Computed values

Formula, Symmetry, Case, Method, Remark, Result
Hf2GeSiO8, Cmmm, "neutral interstitial hydrogen atom, 24-atom cell, chemical potentials of the pure elements", HSE06, doubtful: it includes the strain energy of another functional's geometry, formation energy E_f 1.04 eV
Ca3Mg2Ag, P4/mmm, "(110) surface, 10.5 Å film", PBEsol, -, density of electronic states g(E) within roughly 0.2 eV on either side of the Fermi level 0.915 states/eV per atom